DFT results

At the transition-state theory on HSE06-D3(BJ)//r²SCAN+rVV10 level, the reaction C2H5S* → C2H4 + S* + H* at a full inhibitor layer of ethanethiol (bound by EtSH + OH* → C2H5S* + H2O; 3.3 per nm²) on amorphous HfO2 surface bearing 6.7 OH groups per nm² (lateral cell area: 1.19 nm²) (remark: r2SCAN+rVV10 missed its lab check on layers' densities and losses; one patch of a glass that a learned potential made; the reference surface relaxed to a lower form; with estimated vibrations) shows a log10 k_fwd (k_fwd in s⁻¹) at 250 °C of -7.0.

According to transition-state theory on rev-vdW-DF2//r²SCAN+rVV10, the reaction C4H10O3P* + H* → C4H10 + HO3P* at a full inhibitor layer of butylphosphonic acid (bound by BuPO3H2 + OH* → PC4H10O3* + H2O; 5.4 per nm²) on amorphous Al2O3 surface bearing 7.2 OH groups per nm² (lateral cell area: 1.11 nm²) (remark: r2SCAN+rVV10 missed its lab check on layers' densities and losses; a higher saddle may lie on the way; one patch of a glass that a learned potential made; other bonds change too; the slab has a lower form; with estimated vibrations) has a log10 k_fwd (k_fwd in s⁻¹) at 250 °C of -18.6.

At the transition-state theory on optB88-vdW//r²SCAN+rVV10 level, the reaction C4H10N* → C4H9* + HN* at a full inhibitor layer of butylamine (bound by BuNH2 → C4H10N* + ½ H2; 6.1 per nm²) on bare (111) face of copper (lateral cell area: 1.48 nm²) (remark: r2SCAN+rVV10 missed its lab check on layers' densities and losses; with estimated vibrations) shows a log10 k_fwd (k_fwd in s⁻¹) at 250 °C of -5.9.

According to transition-state theory on rev-vdW-DF2//r²SCAN+rVV10, the reaction C4H10N* → C4H8 + NH2* at a full inhibitor layer of butylamine (bound by BuNH2 → C4H10N* + ½ H2; 6.1 per nm²) on bare (110) face of tungsten (lateral cell area: 1.48 nm²) (remark: r2SCAN+rVV10 missed its lab check on layers' densities and losses; with estimated vibrations) has a log10 k_fwd (k_fwd in s⁻¹) at 250 °C of -2.7.

According to transition-state theory on optB88-vdW//r²SCAN+rVV10, the reaction C2H3O2* → C2H3O* + O* at a full inhibitor layer of acetic acid (bound by AcOH → C2H3O2* + ½ H2; 7.6 per nm²) on bare (0001) face of ruthenium (lateral cell area: 1.57 nm²) (remark: r2SCAN+rVV10 missed its lab check on layers' densities and losses; other bonds change too) has a log10 k_fwd (k_fwd in s⁻¹) at 250 °C of -13.0.

According to transition-state theory on optB88-vdW//r²SCAN+rVV10, the reaction C2H5O* → C2H4 + OH* at a full inhibitor layer of ethanol (bound by EtOH + OH* → C2H5O* + H2O; 3.4 per nm²) on amorphous SiO2 surface bearing 4.1 OH groups per nm² (lateral cell area: 1.45 nm²) (remark: r2SCAN+rVV10 missed its lab check on layers' densities and losses; one patch of a glass that a learned potential made; the slab has a lower form; with estimated vibrations) has a log10 k_fwd (k_fwd in s⁻¹) at 250 °C of -9.0.

At the transition-state theory on optB88-vdW//r²SCAN+rVV10 level, the reaction C3H7Cl2Si* + H* → C3H8 + Cl2Si* at a full inhibitor layer of trichloro(propyl)silane (bound by Si(nPr)Cl3 + H* → SiC3H7Cl2* + HCl; 2.6 per nm²) on amorphous Si3N4 surface with 4.3 NH2 nm⁻² and 4.3 NH nm⁻² (lateral cell area: 1.16 nm²) (remark: r2SCAN+rVV10 missed its lab check on layers' densities and losses; its edge-sharing tetrahedra may be unusually reactive; one patch of a glass that a learned potential made; the slab has a lower form; with estimated vibrations) shows a log10 k_fwd (k_fwd in s⁻¹) at 250 °C of -17.8.